{"formula": "α-quartz silicon(IV) oxide", "case": "Mg substitutional on Si adjacent to a S substitutional on O, charge +2, atom: S with 2 O at 1.60 to 1.61 Å and 1 Si at 2.45 Å, part of the defect", "xc": "DFT (r2SCAN)", "ground-state Bader charge of S [e]": 1.24}
{"formula": "elemental ruthenium", "sg": "P63/mmc, No. 194", "case": "decohesion at a (0001) layer of sulfur atoms substituting for ruthenium, 3.95 S per nm² or 1 per 4 primitive cells of the plane, neutral cell, cut between atomic planes 2.13 Å apart, with S in the crystal before cleaving", "xc": "DFT (r2SCAN)", "S Bader charge [e]": -0.47, "closest S-Ru contact [angstrom]": 2.242, "sheet-normal dilatation [angstrom]": 0.00}
{"formula": "bare RuAl(110)", "case": "S atom (bonded to 2 Ru and Al of the surface) of adsorbed atomic S, coverage 1.00 per nm²", "xc": "r²SCAN on r²SCAN+rVV10 geometries", "ground-state Bader charge of S [e]": -0.75, "Bader charge on S in the core-hole state, including the charge of the hole [e]": -0.63, "ΔN_Bader of the adsorbate (core-hole state minus ground state, overestimates charge transfer)": 0.88}
{"formula": "clean C54-TiSi2(001)", "case": "S atom (in SH; bonded to H, and to Si and Ti of the surface) of reacted H2S (split into SH (on Si and Ti) and H (on Si and Ti)), coverage 0.64 per nm²", "xc": "r²SCAN on r²SCAN+rVV10 geometries", "remark": "the thin slab distorts; the surface is metastable, as it has a lower form; other products may be lower", "ground-state Bader charge of S [e]": -0.64, "Bader charge on S in the core-hole state, including the charge of the hole [e]": -0.51, "ΔN_Bader of the adsorbate (core-hole state minus ground state, overestimates charge transfer)": 0.57}